First-principles data

According to HSE06 on r2SCAN geometries, an O atom (bonded to 1 In and 2 Ga; 2.60 Å from the defect) at an O vacancy with one H 2.1 Å away (charge -1; as H on metal; the missing O was bonded to 1 In and 2 Ga; the metals nearest to the vacant site are Ga at 1.6 Å, Ga at 1.6 Å, In at 2.3 Å, Ga at 3.5 Å and Ga at 3.8 Å) in amorphous phase of In-Ga-Zn-O with 2:3:1 cation stoichiometry (remark: such values missed their lab check; a learned potential made the glass; metals trap two of the electrons, and in HSE06 such forms are almost never as stable as charge +1) has a quadrupole coupling C_Q of ¹⁷O of 4.69 MHz.
At the r2SCAN on HSE06 geometries level, Hg on Ge's site in rutile GeO2 (P42/mnm) (charge +1, spin 1/2, about D2h symmetry, nucleus: Ge with 6 O at 1.83 to 1.91 Å, 3.5 Å from the atom with the most spin, mean of 4 alike) (remark: the isotropic part lacks core polarization) shows an isotropic ⁷³Ge hyperfine coupling a of 2.86 MHz and an axial ⁷³Ge hyperfine coupling b (A∥ = a + 2b) of -0.33 MHz.
According to r2SCAN ΔSCF, an In atom (with a share of the trapped electrons; neighbours O at 2.12, 2.12, 2.22 and 2.51 Å; nearest metal In at 2.89 Å; 4.39 Å from the defect) at interstitial H (charge -1; as a hydroxyl; nearest metals Zn at 2.6 Å, In at 2.7 Å, In at 3.0 Å, In at 3.1 Å and In at 3.1 Å) in amorphous phase of In-Ga-Zn-O with 2:1:1 cation stoichiometry (remark: not checked against measurements; a learned potential made the glass; metals trap two of the electrons, and in HSE06 such forms are almost never as stable as charge +1; includes a lasting rearrangement of the glass; without the cell's charged background, about 0.2 eV higher per unit of positive charge) has a core-level In 3d binding-energy shift (relative to its element's mean in the defect-free film) of -0.48 eV.
According to LAK ΔSCF on r2SCAN geometries, an O atom (bonded to 3 W at 2.06 to 2.35 Å and 1 Hf at 2.06 Å; 2.6 Å from the defect's centre; 1.4 Å outside the electrode's outer plane) at interstitial O (1.3 Å outside the electrode's outer plane) in a stack of amorphous HfO2 capacitor with W(110) electrodes and 6.2 excess O atoms per nm² (remark: atoms' shifts narrowly missed their lab check; one small model of the interface; the stack has a lower, rebuilt form; includes a wider rearrangement of the stack) has a core-level O 1s binding-energy shift (relative to the same atom without the defect) of 0.52 eV.
According to rev-vdW-DF2, Al/Ru-terminated RuAl(110) with an adlayer of P atoms (1.01 nm² cell) (remark: not checked against measurements; at best metastable in rev-vdW-DF2; a forced packing, past saturation) has a mean formation energy per adsorbate (17.8 per nm², against PH3(g) and H2(g)) of -0.69 eV.
At the ωB97M-V//r2SCAN+rVV10 level, the reaction Y* + B(CH3)3(g) → [1 B in Y's place]* + Y(CH3)3(g) at a top Y atom (originally bonded to 5 O) on bare bixbyite Y2O3(111) (1.94 nm² cell) (remark: not checked against measurements) shows a reaction energy of the conversion of 6.35 eV.
At the r2SCAN ΔSCF on r2SCAN+rVV10 geometries level, an F atom (bonded to Ta, and to Si of the surface; one of 2 alike) of intact adsorbed TaF5 on clean CoSi2(111) surface with Si–Co–Si trilayer termination (coverage 0.91 per nm²) (remark: its lab check passed, but had no case like this; partly dissociated, with a bond stretched by over 18%) shows a core-level F 1s binding energy (from the Fermi level, calibrated to one measured line) of 685.46 eV.
At the harmonic transition-state theory on r2SCAN+rVV10//rev-vdW-DF2 level, the dissociation of adsorbed MoF6 into adsorbed MoF5 and F on the Cl-covered, Si-terminated Mo3Si(110) surface (7.4 Cl nm⁻²) (1.35 nm² cell) (remark: the same calculation in rev-vdW-DF2 missed its lab check on clean surfaces' barriers; the layer rearranges into a higher form than its reference, and a lower one may exist; any barrier to entering the layer is left out; may be too fast, as any rise to the separated fragments isn't counted) shows a log10 of the reaction probability per collision from the gas (300 °C, if the layer doesn't block it) of 0.0.